DFT results

Within r2SCANh, SrNb$_{6}$O$_{16}$ in Amm2 is found to have a theoretical smallest direct gap of 3.679 eV.